First-principles data

When AgZn2InSe4 (I-42m) (-4.5% (001) biaxial strain) is calculated with AM05, the strain energy per atom is 19.98 meV/atom and the ⟨σ_∥⟩ (tension positive) is -2.725 GPa.
We ran DFT (PBEsol) on MgTa2S6 (Imm2) and found that its lowest q = 0 optical phonon frequency ν_opt (minus sign if imaginary) is -69.66 cm⁻¹.
When SrAgAuAl3 (P63/mmc) is calculated with HSE12, the calculated bandgap is 0.00 eV.
We ran PET-OMat-S (machine-learned potential) on K2AlO2F (P-3m1) (constrained to the K2RhO2F lattice) (remark: without LO-TO splitting) and found that its maximum zone-center phonon frequency (no LO-TO splitting) is 562 cm⁻¹.